Computed values

With r2SCAN+D3(BJ), we obtain for a neutral vacancy on the S sublattice (V_S) (site 2 of 4) in Zr3S4Te2 (P3m1, #156) (36-atom cell, from the pure elements) a formation energy of 4.39 eV.
Calculations on a (110) film of Ti3Co2Cu (about 8 Å thick, with Ru for the outermost Co) with DFT-PBEsol yield an avg. NN distance r_NN of 2.504 Å, a distance between the outermost atomic planes of 6.593 Å and a nearest-neighbour separation between a substitutional atom and the host film of 2.438 Å.
With DFT-PBEsol, we obtain for PdIn2(010) (Fddd, #70) (4.9 Å film) a vacuum work function of 4.26 eV.
With DFT-HSE06, we obtain for a Rh substitutional (Rh_Cu) in fcc copper (1 in 27) (remark: doubtful: it includes the strain energy of another functional's geometry) a substitutional energy of -0.38 eV.
With mTASK, we obtain for a 2D form of BSe (boron monoselenide) (R-3m, #166) (4 layers) an absorbed-to-incident intensity ratio I_abs/I_0 at 589 nm (free-standing film) of 0.000 % and an absorbed-to-incident intensity ratio I_abs/I_0 at 193 nm (free-standing film) of 36.05 %.
With DFT-HSE06, we obtain for a neutral Cl interstitial (Cl_i) in Cs2SnCl4Br2 (I4/mmm, #139) (36-atom cell) a computed widest DOS gap near the Fermi level E_F of 1.991 eV, a computed energy gap between occupied and unoccupied states of 1.991 eV, a total magnetic moment per cell of 1 μ_B and a largest single-site spin moment (m_max) of 0.541 μ_B.
With DFT-r2SCAN, we obtain for TlPb11Sn4S8Se8 (P-1, #2) a cell length a of 9.530 Å, a b of 9.546 Å and a lattice constant c of 11.31 Å.
With DFT-PBEsol, we obtain for substitutional Cr on the vanadium site (Cr_V) in VMo3 (Fm-3m, #225) (1 in 8) a density of states within about 0.4 eV of the Fermi energy of 0.549 states/eV per atom.
With DFT-PBEsol, we obtain for a neutral Rh-on-P antisite in La3Rh9P2 (P-3m1) (28-atom cell, from the pure elements) a formation energy of 5.25 eV.
With DFT-HSE06, we obtain for the (100) surface of SrCa2Cu9 (C2/m) (8.4 Å film) (remark: doubtful: it includes the strain energy of another functional's geometry) a γ_surf of 0.80 J/m^2.
Calculations on NbAu4 (I4/mmm, #139) with HSEsol yield a computed E_gap of 0.00 eV.
Calculations on Cd4ZnSe5 (I-4, #82) with PET-OMat-S (machine-learned potential) yield a C44 of 24.81 GPa, a frequency of the highest optical mode at Γ in the computed cell of 189.6 cm⁻¹, an isotropic Poisson ratio (VRH) of 0.330, an aggregate compressional wave velocity V_P of 3.630 km/s, a transverse elastic wave velocity in the polycrystal of 1.827 km/s and a Θ_D (elastic) of 199.6 K.
With r2SCAN-L, we obtain for substitutional Sb on the P site (Sb_P) (3-fold site) in Mg2LaZnP3 (P63/mmc, #194) (1 in 18) (remark: doubtful: it includes the strain energy of another functional's geometry) a substitutional energy of 1.00 eV.
With PET-MAD-S 1.6 (machine-learned potential), we obtain for CdHg2S2Se (Cmc21, #36) (remark: without LO-TO splitting) an ω_max(Γ) of 275 cm⁻¹.
With MACE-MPA-0 (machine-learned potential), we obtain for Zr5C2N3 (I4/mmm, #139) a wavenumber of the lowest-lying optical phonon at the Brillouin zone centre (negative if imaginary) of 111.0 cm⁻¹.
With DFT-HSE06, we obtain for TaPd6Zn (P4/mmm) a computed E_gap of 0.00 eV.
With DFT-HSE06, we obtain for CsAlH2 (Cmcm) an electron effective mass of 0.33 m_0.
With DFT-r2SCAN, we obtain for NiCo2Ge2(11-20) (P-6m2, #187) (5.8 Å film) (remark: not the ground state) a γ_surf of 1.47 J/m^2.
With DFT-HSE06, we obtain for the (010) surface of CuBiO2 (C2/m) (9.0 Å film) a γ_surf of 0.36 J/m^2.
Calculations on Pb2RuBiO6(001) (P21/c, #14) (8.3 Å film) with DFT-HSE06 (remark: not the ground state) yield a computed E_gap of 1.62 eV.
Calculations on BaAgBiS3(100) (P21/m, #11) (8.2 Å film) with r2SCAN+D3(BJ)-ATM yield a VBM depth below vacuum of 5.05 eV.
Calculations on substitutional Sn on the P site (Sn_P) (next to 2 Nb and 4 Ta) in TaNbAsP (P1, #1) (1 in 12) with DFT-HSE06 yield a substitutional energy of 3.50 eV.
Calculations on Ti substituting for Zr in ZrRu3C (Pm-3m) (1 in 8) with DFT-r2SCAN yield a substitutional energy of 0.65 eV.
With DFT-r2SCAN, we obtain for Mg substituting for Ti in Ti2C (I41/amd) (1 in 16) a substitutional energy of 1.98 eV.
With DFT-HSE06, we obtain for MgSc3In2(10-10) (P-3m1, #164) (12.9 Å film) a computed E_gap of 0.00 eV.
With r2SCAN+SOC, we obtain for L12 TiPt3 (remark: doubtful: it includes the strain energy of another functional's geometry) a formation energy per atom of -0.90 eV/atom.
With DFT-PBEsol, we obtain for substitutional In on the Mg site (In_Mg) in MgRhSb (F-43m, #216) (1 in 8) a substitutional energy of 0.40 eV.
With DFT-PBEsol, we obtain for substitutional Ti on the Co site (Ti_Co) in Heusler MnCo2Si (Fm-3m, #225) (1 in 16) (remark: doubtful) a substitutional energy of 0.72 eV.
Calculations on substitutional Ta on the Nb site (Ta_Nb) (next to 6 Nb, 5 Si and 4 Ti) in Ti5Nb5Si6 (Amm2, #38) (1 in 10) with DFT-r2SCAN yield a cell length a of 5.101 Å, a b of 13.18 Å, a lattice constant c of 7.396 Å, a ⟨d_NN⟩ (dopant site, 15-fold coordination) of 3.028 Å and a relative change in volume per atom of -0.140 %.
With r2SCAN+D3(BJ), we obtain for K2In2IBr5 (P1, #1) a formation energy per atom of -1.46 eV/atom.
With DFT-HSE06, we obtain for AcCN2F(010) (P21/m, #11) (12.3 Å film) a VBM depth below vacuum of 5.28 eV.
Calculations on ZnMn2SnO6 (R3, #146) with BLYP yield a largest single-site spin moment (m_max) of 4.124 μ_B.